Crystal & Space group & System & measured & Functional & Remark & Magnetic moment [μB per atom] \\
\hline
Sc$_{2}$Mn$_{2}$PbSi & Imma & - & - & DFT-PBEsol & - & 0.73 \\
RhNi4 & I4/mmm & - & - & r²SCAN+rVV10 & - & 0.81 \\
La$_{2}$CoNiO$_{5}$ & P$\bar{1}$ & - & - & N12 & - & 0.23 \\
Ca2FeN2 & C2/m & (001) surface, 5.6 Å film & - & DFT-PBEsol & not the ground state & 0.39 \\
CsNpCuS$_{3}$ & Cmcm & - & - & DFT (LDA) & - & 0.50 \\
SmPdZn & P$\bar{6}$2m & - & - & BEEF-vdW & - & 2.01 \\
TaV2N & C2/m & (001) surface, 11.3 Å film & - & DFT (LDA) & - & 0.10 \\
TiNb$_{2}$Mn$_{3}$ (110) surface & P4/mmm & film 8.5 angstroms in thickness & - & mBEEF & doubtful & 0.50 \\
VSnS4 & Imma & - & - & DFT (LDA) & - & 0.14 \\
Yb$_{2}$GdIn$_{3}$ & P$\bar{3}$m1 & - & - & PBEsol+SOC & 4f moments left out & 1.17 \\
LiMnF$_{4}$ (010) surface & P2$_{1}$/c & film 4.6 angstroms in thickness & - & DFT-PBEsol & - & 0.67 \\
Rh$_{5}$Ni$_{4}$ (001) surface & I4/mmm & film 7.3 angstroms in thickness & - & hybrid DFT (HSE06) & doubtful & 1.14 \\
Ti$_{4}$VFe$_{5}$ (101) surface & P4/mmm & film 11.4 angstroms in thickness & - & DFT (r2SCAN) & doubtful & 0.34 \\
CoAgCu4 & P4mm & (110) surface, 3.7 Å film & - & DFT-PBEsol & - & 0.33 \\
Fe$_{6}$Co & - & (11$\bar{2}$0) thin film, slab thickness ca. 10 Å, Miller indices {321} in the underlying cubic lattice, Ru substitution at the outermost Fe positions & - & DFT (r2SCAN) & - & 2.40 \\
TiTaO$_{4}$ & - & (010) thin film, around 11 Å in thickness, indices relative to the ordered structure's axes & - & DFT (r2SCAN) & - & 0.17 \\
rocksalt neptunium monotelluride (110) surface & - & film 6.5 angstroms in thickness & - & DFT-PBEsol & doubtful & 2.34 \\
dhcp iron(I) hydride & - & - & FeH (ε' (double hcp), P63/mmc): saturation moment per atom = 1.1 μB (0 K, approximate, x about 1) & r²SCAN+rVV10 & - & 1.28 \\
GdNbO4 & C2/c & (110) surface, 14.4 Å film & - & hybrid DFT (HSE06) & - & 1.17 \\
Rb$_{2}$LiCrBr$_{6}$ & P$\bar{3}$m1 & - & - & hybrid DFT (HSE06) & - & 0.30 \\
FeNi$_{5}$Ga$_{2}$ (100) surface & I4/mmm & film 7.3 angstroms in thickness & - & hybrid DFT (HSE06) & - & 0.73 \\
CeAgGe & - & (11$\bar{2}$0) thin film, thickness: approx. 9 Å & - & DFT-PBEsol & doubtful & 0.33 \\
wolframite-type nickel tungsten oxide (110) surface & - & film 10.6 angstroms in thickness & - & DFT (r2SCAN) & not the ground state & 0.33 \\
Ca$_{6}$VO$_{8}$ & Fm$\bar{3}$m & - & - & BLYP & - & 0.07 \\